Relaxed structures from a DFT study of the reaction O-H* + O-Fe(C5H5)* → (O)2Fe* + CpH (later ligand exchange; following O-H* + FeCp2 → O-Fe(C5H5)* + CpH; the grafted Fe is bonded to one O and one OH of the surface) on amorphous SiO2 with 4.1 OH per nm²

They can include metastable forms and reference structures, such as a clean host or a free molecule. Learned potentials proposed many of the starting structures, and made any amorphous part.

A slab (C5FeH16O60Si29), relaxed in r2SCAN+rVV10 with the first 34 atoms held:
111
Lattice="12.0481 0 0 -0.1842 12.0409 0 0 0 25" pbc="T T F"
H 6.495 8.504 6
H 1.397 2.37 6.221
H 5.891 4.253 6.189
H 11.44 11.547 6.235
O 0.269 11.591 6.618
O 0.771 2.226 6.933
O 8.161 3.645 7.092
H 10.633 4.226 7.212
Si 6.606 3.958 7.436
Si 6.571 8.685 7.449
Si 0.771 0.764 7.654
O 7.192 10.182 7.744
H 2.94 4.14 7.884
Si 9.444 3.98 8.027
O 5.941 2.668 8.148
O 7.549 7.546 8.092
O 5.076 8.57 8.086
O 2.237 0.405 8.21
O 6.488 5.182 8.481
O 9.145 0.083 8.704
O 11.695 0.874 8.784
O 9.067 5.368 8.81
O 3.884 10.753 8.875
O 9.703 2.679 8.951
Si 7.654 6.183 8.968
Si 7.948 10.878 9.001
Si 3.326 0.06 9.347
Si 10.2 1.178 9.301
Si 4.285 9.267 9.312
O 8.806 9.659 9.647
O 2.968 8.441 9.835
O 6.863 11.426 10.101
O 5.329 9.28 10.562
O 2.308 11.819 10.685
Si 3.019 4.295 9.331
O 3.021 5.892 9.461
O 4.47 1.164 9.66
Si 5.366 2.513 9.665
O 4.387 3.746 9.99
O 1.812 3.595 10.159
O 7.333 6.41 10.544
Si 2.847 7.02 10.572
O 6.542 2.621 10.784
O 10.37 1.098 10.9
Si 9.19 9.479 11.22
O 1.402 6.78 11.272
O 10.675 10.004 11.511
O 11.743 3.276 11.564
O 4.125 7.034 11.587
O 9.059 3.191 11.748
Si 1.309 3.312 11.675
O 9.004 7.963 11.722
Si 7.109 11.502 11.706
Si 10.46 2.365 11.913
Si 4.958 8.407 11.911
O 7.998 0.865 12.001
Si 7.63 2.434 11.975
Si 7.659 7.087 11.97
Si 2.01 0.282 12.141
O 8.16 10.355 12.104
O 1.963 1.917 12.223
O 0.333 11.788 12.368
O 6.403 7.994 12.482
O 1.707 4.574 12.65
Si 1.175 6.12 12.743
O 5.862 11.384 12.733
Si 11.428 10.58 12.818
O 3.984 9.268 12.861
O 7.934 6.087 13.209
O 11.713 6.135 13.348
O 2.758 11.621 13.269
O 10.703 1.834 13.412
O 0.228 9.321 13.375
O 7.136 2.767 13.47
O 1.963 7.176 13.707
O 10.381 11.234 13.89
Si 3.37 10.281 13.964
H 4.84 5.814 14.193
H 4.439 3.151 14.309
Si 1.166 8.448 14.374
Si 5.928 11.374 14.387
Si 10.281 0.697 14.479
H 8.031 10.706 14.732
O 8.713 0.924 14.785
Si 8.171 6.557 14.762
O 6.183 0.831 14.95
Si 7.395 1.917 14.87
Si 11.245 6.515 14.883
O 9.721 7.001 14.883
O 2.29 9.487 14.886
O 7.133 10.395 14.895
O 4.567 10.721 14.938
C 4.71 5.235 15.097
H 7.174 8.617 15.054
C 4.495 3.817 15.158
O 7.169 7.674 15.296
O 0.153 7.734 15.426
O 11.175 0.808 15.821
H 8.453 4.492 15.778
O 11.315 5.213 15.847
O 7.887 5.291 15.769
O 7.488 2.914 16.084
Fe 6.185 4.308 16.066
H 0.124 4.836 16.056
C 4.8 5.727 16.429
H 10.905 1.446 16.485
C 4.451 3.431 16.53
H 5.041 6.74 16.712
H 4.376 2.421 16.903
C 4.67 4.61 17.311
H 4.784 4.642 18.385

A slab (C5FeH16O60Si29), relaxed in r2SCAN+rVV10 with the first 34 atoms held:
111
Lattice="12.0481 0 0 -0.1842 12.0409 0 0 0 25" pbc="T T F"
H 6.495 8.504 6
H 1.397 2.37 6.221
H 5.891 4.253 6.189
H 11.44 11.547 6.235
O 0.269 11.591 6.618
O 0.771 2.226 6.933
O 8.161 3.645 7.092
H 10.633 4.226 7.212
Si 6.606 3.958 7.436
Si 6.571 8.685 7.449
Si 0.771 0.764 7.654
O 7.192 10.182 7.744
H 2.94 4.14 7.884
Si 9.444 3.98 8.027
O 5.941 2.668 8.148
O 7.549 7.546 8.092
O 5.076 8.57 8.086
O 2.237 0.405 8.21
O 6.488 5.182 8.481
O 9.145 0.083 8.704
O 11.695 0.874 8.784
O 9.067 5.368 8.81
O 3.884 10.753 8.875
O 9.703 2.679 8.951
Si 7.654 6.183 8.968
Si 7.948 10.878 9.001
Si 3.326 0.06 9.347
Si 10.2 1.178 9.301
Si 4.285 9.267 9.312
O 8.806 9.659 9.647
O 2.968 8.441 9.835
O 6.863 11.426 10.101
O 5.329 9.28 10.562
O 2.308 11.819 10.685
Si 3.017 4.295 9.331
O 3.018 5.891 9.462
O 4.47 1.165 9.66
Si 5.366 2.513 9.665
O 4.386 3.746 9.99
O 1.811 3.593 10.158
O 7.333 6.41 10.544
Si 2.847 7.02 10.572
O 6.54 2.623 10.788
O 10.368 1.097 10.9
Si 9.192 9.479 11.219
O 1.401 6.781 11.272
O 10.677 10.002 11.51
O 11.742 3.275 11.565
O 4.126 7.033 11.586
Si 1.308 3.311 11.675
O 9.005 7.964 11.721
Si 7.109 11.5 11.706
O 9.057 3.19 11.751
Si 10.458 2.364 11.914
Si 4.958 8.406 11.91
O 7.993 0.866 12.004
Si 7.627 2.435 11.98
Si 7.66 7.088 11.969
Si 2.011 0.282 12.141
O 8.163 10.356 12.104
O 1.963 1.916 12.223
O 0.334 11.787 12.367
O 6.403 7.995 12.481
O 1.706 4.574 12.647
Si 1.176 6.119 12.742
O 5.863 11.377 12.733
Si 11.431 10.578 12.817
O 3.982 9.266 12.859
O 7.937 6.088 13.208
O 11.714 6.134 13.35
O 2.759 11.621 13.27
O 10.701 1.832 13.412
O 0.231 9.318 13.372
O 7.137 2.766 13.477
O 1.965 7.174 13.708
O 10.386 11.23 13.891
Si 3.37 10.28 13.962
H 4.664 5.719 14.094
H 4.287 3.058 14.367
Si 1.169 8.447 14.373
Si 5.929 11.369 14.387
Si 10.283 0.693 14.479
O 8.714 0.913 14.785
Si 8.176 6.562 14.759
H 8.03 10.719 14.76
O 6.183 0.826 14.949
Si 7.398 1.909 14.874
Si 11.247 6.518 14.884
O 9.724 7.009 14.88
O 2.291 9.487 14.886
O 7.134 10.393 14.898
O 4.568 10.716 14.937
C 4.575 5.18 15.027
H 7.176 8.621 15.054
C 4.373 3.776 15.17
O 7.17 7.677 15.293
O 0.156 7.735 15.426
O 11.177 0.807 15.822
H 8.443 4.496 15.79
O 11.312 5.216 15.849
O 7.888 5.302 15.77
Fe 6.171 4.309 16.033
O 7.485 2.901 16.092
H 0.121 4.841 16.063
C 4.665 5.744 16.332
H 10.909 1.45 16.481
C 4.341 3.478 16.566
H 4.879 6.778 16.555
H 4.253 2.492 16.998
C 4.508 4.697 17.279
H 4.577 4.8 18.352

A slab (C5FeH16O60Si29), relaxed in r2SCAN+rVV10 with the first 34 atoms held:
111
Lattice="12.0481 0 0 -0.1842 12.0409 0 0 0 25" pbc="T T F"
H 6.495 8.504 6
H 1.397 2.37 6.221
H 5.891 4.253 6.189
H 11.44 11.547 6.235
O 0.269 11.591 6.618
O 0.771 2.226 6.933
O 8.161 3.645 7.092
H 10.633 4.226 7.212
Si 6.606 3.958 7.436
Si 6.571 8.685 7.449
Si 0.771 0.764 7.654
O 7.192 10.182 7.744
H 2.94 4.14 7.884
Si 9.444 3.98 8.027
O 5.941 2.668 8.148
O 7.549 7.546 8.092
O 5.076 8.57 8.086
O 2.237 0.405 8.21
O 6.488 5.182 8.481
O 9.145 0.083 8.704
O 11.695 0.874 8.784
O 9.067 5.368 8.81
O 3.884 10.753 8.875
O 9.703 2.679 8.951
Si 7.654 6.183 8.968
Si 7.948 10.878 9.001
Si 3.326 0.06 9.347
Si 10.2 1.178 9.301
Si 4.285 9.267 9.312
O 8.806 9.659 9.647
O 2.968 8.441 9.835
O 6.863 11.426 10.101
O 5.329 9.28 10.562
O 2.308 11.819 10.685
Si 3.003 4.287 9.33
O 2.98 5.881 9.461
O 4.473 1.168 9.665
Si 5.364 2.521 9.674
O 4.384 3.756 9.989
O 1.811 3.547 10.146
O 7.324 6.444 10.527
Si 2.844 7.017 10.572
O 6.507 2.641 10.849
O 10.316 1.071 10.903
Si 9.212 9.477 11.208
O 1.409 6.794 11.289
O 11.734 3.221 11.542
O 10.703 9.996 11.464
O 4.15 7.01 11.55
Si 1.301 3.28 11.666
O 9.012 7.975 11.723
Si 7.098 11.474 11.704
O 9.042 3.161 11.784
Si 10.449 2.332 11.922
Si 4.962 8.387 11.901
Si 7.607 2.439 12.03
Si 7.669 7.089 11.966
Si 2.02 0.265 12.15
O 7.905 0.858 12.09
O 8.21 10.385 12.1
O 1.972 1.897 12.231
O 0.338 11.78 12.369
O 6.411 8.004 12.484
O 1.682 4.554 12.613
H 4.629 4.347 12.745
Si 1.155 6.093 12.74
O 5.851 11.25 12.709
O 3.943 9.213 12.843
Si 11.457 10.539 12.782
O 7.956 6.032 13.122
O 11.678 6.119 13.296
O 0.27 9.283 13.302
O 2.763 11.585 13.278
O 10.707 1.783 13.407
O 7.203 2.744 13.594
O 1.939 7.119 13.74
C 4.546 4.392 13.823
O 10.4 11.155 13.876
Si 3.344 10.219 13.962
H 5.118 6.511 14.252
H 4.025 2.281 14.397
Si 1.131 8.4 14.365
H 8.021 10.358 14.386
Si 5.952 11.184 14.356
Si 10.371 0.629 14.475
C 4.819 5.541 14.612
C 4.248 3.295 14.691
Si 8.128 6.268 14.756
O 7.171 10.213 14.82
O 6.263 0.639 14.927
O 8.815 0.85 14.868
Si 7.45 1.717 14.887
Si 11.223 6.429 14.851
O 2.251 9.449 14.888
O 4.569 10.611 14.932
O 9.672 6.786 14.95
Fe 6.085 4.06 15.064
H 7.227 8.361 15.103
O 7.154 7.424 15.327
O 0.043 7.742 15.37
O 7.815 4.894 15.469
O 11.349 0.866 15.737
O 11.628 5.099 15.679
C 4.365 3.778 16.027
C 4.718 5.161 15.992
H 7.872 3.536 16.138
O 7.31 2.688 16.172
H 11.462 0.165 16.38
H 11.271 4.965 16.557
H 4.924 5.796 16.84
H 4.311 3.166 16.916

A slab (C5FeH16O60Si29), relaxed in r2SCAN+rVV10 with the first 34 atoms held:
111
Lattice="12.0481 0 0 -0.1842 12.0409 0 0 0 25" pbc="T T F"
H 6.495 8.504 6
H 1.397 2.37 6.221
H 5.891 4.253 6.189
H 11.44 11.547 6.235
O 0.269 11.591 6.618
O 0.771 2.226 6.933
O 8.161 3.645 7.092
H 10.633 4.226 7.212
Si 6.606 3.958 7.436
Si 6.571 8.685 7.449
Si 0.771 0.764 7.654
O 7.192 10.182 7.744
H 2.94 4.14 7.884
Si 9.444 3.98 8.027
O 5.941 2.668 8.148
O 7.549 7.546 8.092
O 5.076 8.57 8.086
O 2.237 0.405 8.21
O 6.488 5.182 8.481
O 9.145 0.083 8.704
O 11.695 0.874 8.784
O 9.067 5.368 8.81
O 3.884 10.753 8.875
O 9.703 2.679 8.951
Si 7.654 6.183 8.968
Si 7.948 10.878 9.001
Si 3.326 0.06 9.347
Si 10.2 1.178 9.301
Si 4.285 9.267 9.312
O 8.806 9.659 9.647
O 2.968 8.441 9.835
O 6.863 11.426 10.101
O 5.329 9.28 10.562
O 2.308 11.819 10.685
Si 3.018 4.294 9.33
O 3.008 5.889 9.462
O 4.47 1.166 9.662
Si 5.364 2.516 9.665
O 4.393 3.753 9.991
O 1.821 3.57 10.149
O 7.338 6.42 10.541
Si 2.843 7.02 10.574
O 6.536 2.621 10.797
O 10.357 1.092 10.901
Si 9.192 9.472 11.217
O 1.4 6.787 11.275
O 11.749 3.266 11.539
O 10.675 10.01 11.495
O 4.13 7.026 11.577
O 9.061 3.186 11.746
Si 1.315 3.305 11.668
O 9.009 7.964 11.727
Si 7.106 11.495 11.701
Si 10.468 2.366 11.905
Si 4.965 8.395 11.908
O 7.983 0.861 12.025
Si 7.636 2.435 11.972
Si 7.669 7.075 11.984
Si 2.011 0.278 12.143
O 8.166 10.359 12.105
O 1.969 1.912 12.225
O 0.328 11.797 12.37
O 6.409 7.995 12.481
O 1.706 4.573 12.625
Si 1.164 6.111 12.741
O 5.855 11.368 12.722
Si 11.429 10.576 12.803
O 3.984 9.251 12.862
H 4.679 4.67 13.235
O 7.941 6.059 13.191
O 11.696 6.127 13.321
O 2.755 11.605 13.272
O 10.719 1.838 13.401
O 0.239 9.329 13.355
O 7.165 2.757 13.49
O 1.946 7.168 13.71
O 10.366 11.22 13.879
Si 3.361 10.259 13.964
C 4.508 4.682 14.302
Si 1.144 8.434 14.37
Si 5.938 11.318 14.371
Si 10.334 0.7 14.466
H 8.037 10.558 14.463
O 8.771 0.945 14.821
Si 7.417 1.843 14.825
H 4.1 2.538 14.779
Si 8.141 6.416 14.802
H 4.905 6.815 14.841
O 7.171 10.368 14.845
Si 11.238 6.467 14.867
O 9.702 6.892 14.936
O 2.275 9.474 14.887
O 4.57 10.696 14.935
O 6.218 0.777 14.955
H 7.258 8.549 15.028
C 4.217 3.557 15.118
C 4.627 5.819 15.146
O 7.196 7.623 15.298
O 0.094 7.748 15.397
Fe 6.035 4.387 15.733
O 7.809 5.137 15.684
O 11.572 5.127 15.711
O 11.278 0.926 15.756
H 8.002 3.643 16.026
O 7.384 2.84 16.11
H 11.369 0.221 16.398
C 4.139 4.001 16.473
C 4.39 5.403 16.487
H 11.242 5.041 16.606
H 3.945 3.377 17.332
H 4.439 6.037 17.359

A slab (C5FeH16O60Si29), relaxed in r2SCAN+rVV10 with the first 34 atoms held:
111
Lattice="12.0481 0 0 -0.1842 12.0409 0 0 0 25" pbc="T T F"
H 6.495 8.504 6
H 1.397 2.37 6.221
H 5.891 4.253 6.189
H 11.44 11.547 6.235
O 0.269 11.591 6.618
O 0.771 2.226 6.933
O 8.161 3.645 7.092
H 10.633 4.226 7.212
Si 6.606 3.958 7.436
Si 6.571 8.685 7.449
Si 0.771 0.764 7.654
O 7.192 10.182 7.744
H 2.94 4.14 7.884
Si 9.444 3.98 8.027
O 5.941 2.668 8.148
O 7.549 7.546 8.092
O 5.076 8.57 8.086
O 2.237 0.405 8.21
O 6.488 5.182 8.481
O 9.145 0.083 8.704
O 11.695 0.874 8.784
O 9.067 5.368 8.81
O 3.884 10.753 8.875
O 9.703 2.679 8.951
Si 7.654 6.183 8.968
Si 7.948 10.878 9.001
Si 3.326 0.06 9.347
Si 10.2 1.178 9.301
Si 4.285 9.267 9.312
O 8.806 9.659 9.647
O 2.968 8.441 9.835
O 6.863 11.426 10.101
O 5.329 9.28 10.562
O 2.308 11.819 10.685
Si 3.031 4.285 9.323
O 3.052 5.884 9.436
O 4.47 1.16 9.656
Si 5.367 2.505 9.66
O 4.394 3.74 9.998
O 1.818 3.571 10.127
O 7.345 6.413 10.549
Si 2.859 7.01 10.543
O 6.553 2.596 10.764
O 10.366 1.107 10.902
O 1.398 6.764 11.201
Si 9.17 9.493 11.228
O 11.756 3.281 11.545
O 10.631 10.063 11.539
O 4.129 7.024 11.569
O 9.05 3.2 11.713
Si 1.324 3.301 11.65
O 9.016 7.973 11.72
Si 7.085 11.507 11.708
Si 10.458 2.391 11.898
Si 4.968 8.39 11.91
O 7.991 0.86 12.036
Si 7.632 2.434 11.961
Si 7.689 7.076 11.981
Si 1.988 0.273 12.137
O 8.105 10.333 12.107
O 1.969 1.909 12.213
O 0.3 11.816 12.387
O 6.4 7.942 12.51
O 1.763 4.575 12.588
Si 1.183 6.103 12.667
O 5.816 11.401 12.709
O 4.001 9.239 12.879
Si 11.357 10.645 12.86
O 8.032 6.065 13.196
H 4.736 5.194 13.341
O 11.725 6.05 13.268
O 2.723 11.583 13.256
O 10.669 1.904 13.412
O 7.109 2.813 13.432
O 0.123 9.376 13.446
O 1.908 7.205 13.633
O 10.291 11.327 13.901
Si 3.339 10.251 13.961
H 4.272 2.695 14.245
C 4.492 4.926 14.359
Si 1.086 8.437 14.353
Si 5.881 11.398 14.365
Si 10.239 0.797 14.506
H 7.991 10.68 14.698
C 4.243 3.597 14.839
Si 8.377 6.432 14.752
O 6.145 0.862 14.904
O 8.694 1.107 14.88
Si 7.308 2.001 14.861
Si 11.481 6.207 14.893
H 7.443 8.59 14.889
O 2.25 9.444 14.865
O 7.079 10.428 14.881
O 4.524 10.738 14.931
O 9.908 6.097 15.124
O 8.145 7.965 15.117
H 4.61 6.884 15.445
O 0.093 7.641 15.371
C 4.417 5.82 15.468
Fe 5.824 4.403 15.733
O 0.106 4.982 15.713
O 7.527 5.424 15.74
O 11.2 0.872 15.802
H 7.972 4.557 15.943
H 1.047 5.016 15.91
O 7.182 3.06 16.028
C 4.045 3.664 16.246
H 11.223 1.692 16.3
C 4.175 5.04 16.638
H 3.919 2.822 16.91
H 4.16 5.412 17.653

A slab (C5FeH16O60Si29), relaxed in r2SCAN+rVV10 with the first 34 atoms held:
111
Lattice="12.0481 0 0 -0.1842 12.0409 0 0 0 25" pbc="T T F"
H 6.495 8.504 6
H 1.397 2.37 6.221
H 5.891 4.253 6.189
H 11.44 11.547 6.235
O 0.269 11.591 6.618
O 0.771 2.226 6.933
O 8.161 3.645 7.092
H 10.633 4.226 7.212
Si 6.606 3.958 7.436
Si 6.571 8.685 7.449
Si 0.771 0.764 7.654
O 7.192 10.182 7.744
H 2.94 4.14 7.884
Si 9.444 3.98 8.027
O 5.941 2.668 8.148
O 7.549 7.546 8.092
O 5.076 8.57 8.086
O 2.237 0.405 8.21
O 6.488 5.182 8.481
O 9.145 0.083 8.704
O 11.695 0.874 8.784
O 9.067 5.368 8.81
O 3.884 10.753 8.875
O 9.703 2.679 8.951
Si 7.654 6.183 8.968
Si 7.948 10.878 9.001
Si 3.326 0.06 9.347
Si 10.2 1.178 9.301
Si 4.285 9.267 9.312
O 8.806 9.659 9.647
O 2.968 8.441 9.835
O 6.863 11.426 10.101
O 5.329 9.28 10.562
O 2.308 11.819 10.685
Si 3.03 4.284 9.322
O 3.051 5.882 9.437
O 4.47 1.16 9.656
Si 5.367 2.505 9.661
O 4.392 3.739 9.999
O 1.816 3.567 10.122
O 7.346 6.411 10.55
Si 2.857 7.01 10.542
O 6.549 2.597 10.768
O 10.361 1.105 10.902
O 1.393 6.768 11.195
Si 9.169 9.493 11.228
O 11.751 3.279 11.537
O 10.63 10.062 11.538
Si 1.319 3.3 11.644
O 4.126 7.025 11.57
O 9.047 3.2 11.714
O 9.015 7.972 11.72
Si 7.084 11.507 11.709
Si 10.455 2.389 11.896
Si 4.969 8.389 11.91
O 7.987 0.861 12.04
Si 7.629 2.435 11.966
Si 7.69 7.074 11.983
Si 1.986 0.273 12.136
O 8.105 10.334 12.107
O 1.965 1.909 12.21
O 0.299 11.816 12.384
O 6.399 7.938 12.51
O 1.753 4.577 12.577
Si 1.176 6.105 12.66
O 5.815 11.399 12.71
O 4.003 9.239 12.88
Si 11.357 10.644 12.858
O 8.037 6.063 13.198
H 4.58 5.183 13.301
O 11.721 6.053 13.263
O 2.721 11.583 13.256
O 10.67 1.904 13.41
O 7.112 2.815 13.44
O 0.125 9.377 13.445
O 1.905 7.206 13.624
O 10.293 11.326 13.9
Si 3.339 10.252 13.96
H 4.169 2.682 14.235
C 4.364 4.911 14.324
Si 1.086 8.437 14.35
Si 5.882 11.399 14.367
Si 10.245 0.796 14.505
H 7.99 10.683 14.705
C 4.151 3.592 14.816
Si 8.389 6.433 14.753
O 6.151 0.862 14.906
O 8.7 1.102 14.881
Si 7.317 1.999 14.868
Si 11.488 6.203 14.891
H 7.464 8.592 14.891
O 2.251 9.442 14.863
O 7.078 10.427 14.883
O 4.523 10.742 14.931
O 9.916 6.083 15.128
O 8.179 7.975 15.099
C 4.275 5.809 15.424
H 4.427 6.878 15.385
O 0.095 7.64 15.369
Fe 5.816 4.4 15.729
O 0.128 4.98 15.703
O 7.526 5.446 15.748
O 11.21 0.873 15.798
H 1.068 5.025 15.902
O 7.193 3.053 16.039
H 7.955 4.571 15.956
C 3.932 3.679 16.226
H 11.237 1.695 16.292
C 3.998 5.053 16.597
H 3.782 2.844 16.894
H 3.924 5.446 17.6

A slab (C5FeH16O60Si29), relaxed in r2SCAN+rVV10 with the first 34 atoms held:
111
Lattice="12.0481 0 0 -0.1842 12.0409 0 0 0 25" pbc="T T F"
H 6.495 8.504 6
H 1.397 2.37 6.221
H 5.891 4.253 6.189
H 11.44 11.547 6.236
O 0.269 11.59 6.618
O 0.771 2.226 6.933
O 8.161 3.645 7.092
H 10.634 4.226 7.212
Si 6.606 3.958 7.436
Si 6.571 8.685 7.449
Si 0.771 0.764 7.654
O 7.192 10.182 7.744
H 2.94 4.14 7.884
Si 9.444 3.98 8.027
O 5.941 2.668 8.148
O 7.549 7.546 8.092
O 5.076 8.57 8.086
O 2.237 0.405 8.21
O 6.488 5.182 8.481
O 9.145 0.083 8.704
O 11.695 0.874 8.784
O 9.067 5.368 8.81
O 3.884 10.753 8.875
O 9.703 2.679 8.951
Si 7.654 6.183 8.968
Si 7.948 10.878 9
Si 3.326 0.06 9.346
Si 10.2 1.178 9.301
Si 4.285 9.267 9.312
O 8.806 9.659 9.647
O 2.968 8.441 9.835
O 6.863 11.426 10.101
O 5.329 9.28 10.562
O 2.308 11.819 10.685
Si 3.018 4.295 9.331
O 3.02 5.892 9.462
O 4.47 1.165 9.66
Si 5.366 2.513 9.665
O 4.387 3.746 9.991
O 1.811 3.594 10.159
O 7.334 6.41 10.544
Si 2.848 7.02 10.573
O 6.542 2.622 10.785
O 10.371 1.099 10.9
Si 9.191 9.479 11.22
O 1.402 6.781 11.273
O 10.675 10.003 11.51
O 11.743 3.278 11.566
O 4.126 7.034 11.587
O 9.058 3.192 11.749
Si 1.309 3.312 11.675
O 9.005 7.963 11.722
Si 7.11 11.502 11.706
Si 10.46 2.365 11.914
Si 4.959 8.406 11.911
O 7.999 0.866 11.999
Si 7.629 2.435 11.976
Si 7.66 7.087 11.969
Si 2.01 0.282 12.141
O 8.161 10.355 12.104
O 1.963 1.917 12.223
O 0.334 11.787 12.368
O 6.403 7.994 12.481
O 1.709 4.574 12.649
Si 1.177 6.119 12.744
O 5.865 11.385 12.735
Si 11.43 10.578 12.818
O 3.985 9.268 12.86
O 7.935 6.087 13.209
O 2.759 11.622 13.269
O 10.702 1.834 13.412
O 11.715 6.133 13.351
O 0.23 9.319 13.373
O 7.136 2.765 13.471
O 1.965 7.175 13.709
O 10.384 11.232 13.891
Si 3.371 10.282 13.963
H 4.816 5.697 14.139
H 4.422 3.043 14.417
Si 1.169 8.448 14.374
Si 5.929 11.375 14.39
Si 10.282 0.695 14.478
O 8.713 0.918 14.782
Si 8.174 6.56 14.76
H 8.03 10.725 14.763
Si 7.398 1.916 14.871
Si 11.247 6.518 14.884
O 9.723 7.005 14.878
O 2.291 9.488 14.885
O 7.133 10.397 14.9
O 4.567 10.721 14.938
O 6.184 0.832 14.955
C 4.705 5.17 15.077
H 7.18 8.622 15.052
C 4.493 3.757 15.224
O 7.173 7.679 15.293
O 0.156 7.735 15.427
O 11.175 0.807 15.821
H 8.468 4.503 15.778
O 7.894 5.295 15.77
O 11.313 5.217 15.852
O 7.499 2.913 16.084
Fe 6.196 4.305 16.075
H 0.123 4.857 16.085
C 4.81 5.74 16.377
H 10.919 1.46 16.474
C 4.474 3.453 16.616
H 5.051 6.768 16.597
H 4.406 2.467 17.048
C 4.699 4.677 17.324
H 4.828 4.772 18.392

A slab (C5FeH16O60Si29), relaxed in r2SCAN+rVV10 with the first 34 atoms held:
111
Lattice="12.0481 0 0 -0.1842 12.0409 0 0 0 25" pbc="T T F"
H 6.495 8.504 6
H 1.397 2.37 6.221
H 5.891 4.253 6.189
H 11.44 11.547 6.236
O 0.269 11.59 6.618
O 0.771 2.226 6.933
O 8.161 3.645 7.092
H 10.634 4.226 7.212
Si 6.606 3.958 7.436
Si 6.571 8.685 7.449
Si 0.771 0.764 7.654
O 7.192 10.182 7.744
H 2.94 4.14 7.884
Si 9.444 3.98 8.027
O 5.941 2.668 8.148
O 7.549 7.546 8.092
O 5.076 8.57 8.086
O 2.237 0.405 8.21
O 6.488 5.182 8.481
O 9.145 0.083 8.704
O 11.695 0.874 8.784
O 9.067 5.368 8.81
O 3.884 10.753 8.875
O 9.703 2.679 8.951
Si 7.654 6.183 8.968
Si 7.948 10.878 9
Si 3.326 0.06 9.346
Si 10.2 1.178 9.301
Si 4.285 9.267 9.312
O 8.806 9.659 9.647
O 2.968 8.441 9.835
O 6.863 11.426 10.101
O 5.329 9.28 10.562
O 2.308 11.819 10.685
Si 3.019 4.295 9.331
O 3.02 5.892 9.461
O 4.469 1.165 9.66
Si 5.366 2.513 9.665
O 4.387 3.746 9.991
O 1.812 3.594 10.158
O 7.335 6.41 10.544
Si 2.847 7.02 10.572
O 6.542 2.621 10.784
O 10.37 1.099 10.9
Si 9.19 9.48 11.22
O 1.402 6.78 11.272
O 10.674 10.006 11.511
O 11.743 3.278 11.564
O 4.126 7.033 11.586
O 9.058 3.192 11.747
Si 1.31 3.312 11.675
O 9.006 7.964 11.723
Si 7.11 11.502 11.706
Si 10.46 2.366 11.913
Si 4.959 8.406 11.911
O 7.998 0.865 12.002
Si 7.63 2.435 11.975
Si 7.661 7.087 11.97
Si 2.01 0.282 12.141
O 8.16 10.354 12.104
O 1.964 1.917 12.223
O 0.333 11.789 12.37
O 6.403 7.993 12.481
O 1.709 4.575 12.648
Si 1.176 6.119 12.743
O 5.862 11.384 12.733
Si 11.427 10.582 12.82
O 3.984 9.267 12.86
O 7.937 6.087 13.209
O 2.76 11.621 13.269
O 10.702 1.837 13.412
O 11.715 6.132 13.351
O 0.225 9.322 13.377
O 7.135 2.768 13.469
O 1.963 7.177 13.707
O 10.379 11.237 13.891
Si 3.37 10.281 13.963
H 4.825 5.654 14.06
H 4.428 3.006 14.386
Si 1.166 8.449 14.374
Si 5.929 11.374 14.387
Si 10.281 0.7 14.479
H 8.032 10.723 14.75
O 8.713 0.929 14.788
Si 8.172 6.554 14.762
O 6.183 0.831 14.95
Si 7.393 1.919 14.869
Si 11.252 6.509 14.888
O 9.725 6.982 14.892
O 2.29 9.488 14.885
O 7.136 10.4 14.896
O 4.568 10.719 14.937
C 4.694 5.148 15.007
H 7.188 8.625 15.047
C 4.481 3.738 15.18
O 7.18 7.683 15.292
O 0.154 7.734 15.427
O 11.177 0.809 15.82
H 8.426 4.487 15.783
O 7.87 5.294 15.77
O 11.34 5.208 15.854
O 7.478 2.921 16.081
Fe 6.166 4.308 16.053
H 0.156 4.861 16.084
C 4.77 5.746 16.297
H 10.924 1.464 16.473
H 5.005 6.779 16.501
C 4.434 3.462 16.577
H 4.358 2.485 17.029
C 4.642 4.702 17.263
H 4.748 4.821 18.332
